First-principles data

| Formula | Case | Functional | Remark | Result |
|---|---|---|---|---|
| amorphous InGaZnO4 of low density (5.53 g/cm³) | In atom (bonded to 6 O; 3.70 Å from the defect) at interstitial H (charge -1; as H on metal; nearest metals In at 1.8 Å, In at 2.1 Å, Zn at 2.9 Å, In at 3.4 Å and In at 3.5 Å) | HSE06 on r²SCAN geometries | such values missed their lab check, which had only other elements; a learned potential made the glass; usually not the lowest form at this charge | nuclear quadrupole interaction constant C_Q(¹¹⁵In) -206 MHz |
| a-In-Zn-O (cation ratio In:Zn = 1:2) | In atom (bonded to 5 O; to 6 O without the defect; 2.35 Å from the defect) at an O vacancy (charge +2; the missing O was bonded to 3 In and 1 Zn; nearest metals In at 2.3 Å, Zn at 2.5 Å, In at 2.7 Å, In at 3.2 Å and In at 3.3 Å) | r²SCAN | such values missed their lab check, which had only other elements; a learned potential made the glass | nuclear quadrupole interaction constant C_Q(¹¹⁵In) -253 MHz; EFG asymmetry parameter η 0.53 |
| amorphous In-Ga-Zn oxide (In:Ga:Zn = 2:1:1) | In atom (bonded to 5 O at 2.02 to 2.22 Å), defect-free, quenched sample 6 | r²SCAN | such values missed their lab check, which had only other elements; a learned potential made the glass | nuclear quadrupole interaction constant C_Q(¹¹⁵In) 314 MHz; EFG asymmetry parameter η 0.84 |
| amorphous In2O3 | In atom (bonded to 6 O; 2.55 Å from the defect) at interstitial H (charge -1; as a hydroxyl; nearest metals In at 2.3 Å, In at 2.6 Å, In at 2.7 Å, In at 2.8 Å and In at 3.0 Å) | HSE06 on r²SCAN geometries | such values missed their lab check, which had only other elements; a learned potential made the glass; it may ionize in a larger cell; metals trap two of the electrons, and in HSE06 such forms are almost never as stable as charge +1; includes a lasting rearrangement of the glass | nuclear quadrupole interaction constant C_Q(¹¹⁵In) 74 MHz |
| amorphous In-Ga-Zn oxide (In:Ga:Zn = 5:1:3) | In atom (bonded to 5 O; 3.28 Å from the defect) at interstitial H (charge -1; as H on metal; nearest metals Zn at 1.7 Å, Zn at 1.8 Å, Zn at 1.9 Å, In at 3.3 Å and In at 3.3 Å) | HSE06 on r²SCAN geometries | such values missed their lab check, which had only other elements; a learned potential made the glass; usually not the lowest form at this charge | nuclear quadrupole interaction constant C_Q(¹¹⁵In) -288 MHz |
| amorphous mixed oxide of indium, gallium and zinc in the atomic proportions 4:2:3 | In atom (bonded to 5 O; 2.52 Å from the defect) at an O vacancy holding two H (charge +2; as one H on metal and a hydroxyl; the missing O was bonded to 1 In, 1 Ga and 2 Zn; nearest metals Ga at 1.8 Å, Zn at 2.1 Å, In at 2.5 Å, Zn at 2.9 Å and Zn at 3.5 Å) | LAK on r²SCAN geometries | such values missed their lab check, which had only other elements; a learned potential made the glass | nuclear quadrupole interaction constant C_Q(¹¹⁵In) 231 MHz |
| amorphous mixed oxide of indium, gallium and zinc in the atomic proportions 10:1:1 | In atom (bonded to 6 O at 2.07 to 2.33 Å), quenched, defect-free, sample ID 2 | r²SCAN with semicore states | such values missed their lab check, which had only other elements; a learned potential made the glass | nuclear quadrupole interaction constant C_Q(¹¹⁵In) 216 MHz |
| a-In-Ga-O (cation ratio In:Ga = 3:1) | In atom (bonded to 6 O at 2.10 to 2.24 Å), quenched, defect-free, sample ID 3 | r²SCAN | such values missed their lab check, which had only other elements; a learned potential made the glass; the sign means little, as η is near 1 | nuclear quadrupole interaction constant C_Q(¹¹⁵In) 121 MHz; EFG asymmetry parameter η 0.94 |